V2Mo5(001) slab in C2/m, 13.6 Å film by DFT (LDA) -> vacuum work function 4.1 eV